formula, space group, functional, result
LiAlC (lithium aluminum carbide), R-3m, DFT (r2SCAN), calculated band gap 1.30 eV
Mn2AgHg intermetallic, Fm-3m, DFT (r2SCAN), magnetic moment 0.00 μB per atom
Pd4Be3 intermetallic, I4/mmm, DFT (PBEsol), phonon-limited resistivity at 300 K along the best direction 4.65 μΩ cm; ratio of the highest to the lowest resistivity by direction 1.38; phonon-limited resistivity at 77 K by Ziman's formula 0.61 μΩ cm; rise of the phonon-limited resistivity with temperature at 300 K 0.40 % per K; Drude lifetime of the electrons at 300 K 26.3 fs; plasma energy in PBEsol 6.03 eV
Re4Pt3 intermetallic, P4/mmm, DFT-LDA, depth of absorption at 30.4 nm by TDDFT 16.9 nm; depth of absorption at 58.4 nm by TDDFT 4.3 nm; reflectance at 30.4 nm by TDDFT 0.81 %; reflectance at 58.4 nm by TDDFT 28.1 %